Computed values

## clean (110) facet of GaAs, etch step (*As)2(*AsBr)GaBr → the surface without it + GaBr(g) (GaBr leaving; once the site has reacted with 1 Br2), cell area 1.35 nm²
r2SCAN+rVV10 results
remark: a structure isn't fully relaxed; it's only for a move to another site; the saddle may be that of another motion
Ga-As distance at the transition state (a bond that the reaction breaks, shortest of 3): 3.00 Å
Ga-As distance at the transition state (a bond that the reaction breaks, longest of 3): 5.28 Å